HfMoWN3 (space group Imm2, No. 44), at 2.5 GPa
functional: PBEsol
density of states within about 0.2 eV of the Fermi level: 0.488 states/eV per atom

Y3B (space group R-3m)
functional: vdW-DF
density of states within about 0.2 eV of the Fermi level: 1.885 states/eV per atom
mean Fermi velocity: 1.664 10⁵ m/s